Computed values

At the DFT-HSE06 level, the (100) surface of Zn2MgS2Te (Imm2) (10.0 Å thin film) shows an ionization energy of 5.70 eV. At the DFT-r2SCAN level, the (001) surface of sellaite (magnesium difluoride) (13.8 Å thin film) shows an ionization energy of 8.24 eV. According to HISS+SOC, the (010) surface of Hg2SnCs2Te4 (C2/m) (9.4 Å thin film) has an ionization energy of 4.17 eV. At the DFT-PBEsol level, the (110) surface of ordered LiBr0.5I0.5 (I-42d) (10.7 Å thin film) shows an ionization energy of 6.66 eV. According to MS1, the (001) surface of RbBeI3 (C2/m) (18.0 Å film) has an ionization energy of 5.98 eV. According to DFT-PBEsol, the (110) surface of Sr2AuBi (Fm-3m) (11.1 Å film) has an ionization energy of 3.17 eV. According to DFT-PBEsol, the (10-10) surface of Ca2CdO3 (P-3m1) (11.7 Å film) has an ionization energy of 3.48 eV. According to DFT-PBEsol, the (010) surface of Li2TiO3 (C2/c) (8.6 Å film) has an ionization energy of 6.46 eV. According to r2SCAN+rVV10, the (010) surface of MgCa2PAs (Cmc21) (7.9 Å thin film) has an ionization energy of 3.44 eV. According to DFT-r2SCAN, a freestanding sheet of PtHf2Se3Te3 has an ionization energy of 5.11 eV. At the r2SCAN+rVV10 level, the (100) surface of VNa2KO4 (I-42m) (11.5 Å thin film) shows an ionization energy of 6.56 eV. According to HSEsol, the (010) surface of CuGe2P3 (Cc) (17.0 Å thin film) has an ionization energy of 5.05 eV. According to DFT-r2SCAN, a freestanding sheet of Sb6SeTe8 has an ionization energy of 5.13 eV. At the DFT-PBEsol level, the (001) surface of Al2GeO5 (Cmcm) (9.4 Å thin film) shows an ionization energy of 8.18 eV. At the DFT-r2SCAN level, the (010) surface of ZnCsAs (C2/m) (8.3 Å thin film) shows an ionization energy of 2.47 eV. According to DFT-PBEsol, the (010) surface of ordered Cs0.75Na0.25Te (Immm) (12.9 Å thin film) has an ionization energy of 3.07 eV. According to DFT-PBEsol, the (100) surface of MgKRbH4 (I4mm) (10.1 Å thin film) has an ionization energy of 3.52 eV. According to DFT-PBEsol, the (100) surface of ZrHfN2O (I4mm) (4.0 Å thin film) has an ionization energy of 5.02 eV. According to vdW-DF3-opt1, the (010) surface of La5PAs4 (Immm) (6.1 Å film) has an ionization energy of 3.78 eV. At the DFT-r2SCAN level, the (010) surface of Pb4SnSe4Te (Cm) (8.7 Å film) shows an ionization energy of 4.62 eV. At the HISS level, the (010) surface of caesium selenide (Fdd2) (9.6 Å thin film) shows an ionization energy of 3.22 eV. According to DFT-HSE06, the (110) surface of ULi4O5 (I4/m) (14.2 Å thin film) has an ionization energy of 6.44 eV. According to r2SCAN+rVV10, substitutional aluminum on the germanium site in a sheet of germanium monoselenide (with 6.25% aluminum) (remark: doubtful) has an ionization energy of 4.96 eV. At the HISS level, the (11-20) surface of BeLiAs (P63mc) (9.6 Å thin film) shows an ionization energy of 4.52 eV.